Within PET-MAD-S 1.6+D3(BJ) (machine-learned potential), SrMgNBr in R-3m is found to have a lowest zone-center optical phonon frequency (negative if imaginary) of 53.64 cm⁻¹.

Within PBEsol, Cd2 In1 Na1 S2 Se2 in Fmm2 is found to have a lowest zone-center optical phonon frequency (negative if imaginary) of 48.99 cm⁻¹.